* Mo(CO)6 adsorbate on the (110) face of fluorinated rutile SnO2, 4.7 terminal F/nm² and 4.7 bridging F/nm², coverage 0.78 per nm², intact: r2SCAN+rVV10 (remark: the gap nearly closes, so it's sensitive to the cell and method) substrate deformation energy E_def,sub 0.06 eV, E_def(adsorbate) 0.03 eV, ΔE_int of the deformed adsorbate and slab -0.85 eV, nonlocal correlation contribution to the adsorption energy (dispersion) -0.37 eV
* TaF5(ads) on bare monoclinic-phase ZrO2(-111), coverage 0.75 per nm², intact: r2SCAN+rVV10 substrate deformation energy E_def,sub 1.46 eV, E_def(adsorbate) 2.09 eV, ΔE_int of the deformed adsorbate and slab -7.02 eV, nonlocal correlation contribution to the adsorption energy (dispersion) -0.40 eV, ΔZPVE upon adsorption 0.03 eV, maximum adsorbate vibrational wavenumber (harmonic approximation) 796 cm-1